Simulation summary

the elementary step MoOI₂* + * → MoOI* + I* on Mo₅Si₃(110) with Si termination was studied in rev-vdW-DF2 (remark: the barrier may be too low, as DFT didn't follow the whole path), where its Mo-I bond length in the transition state (breaking bond) equals 4.23 angstrom, its imaginary frequency of the transition state (magnitude, rigid slab) equals 19 cm⁻¹, its net adsorbate charge at the transition state from Bader analysis equals -0.32 e and its zero-point vibrational energy correction to the forward reaction barrier equals -0.02 eV.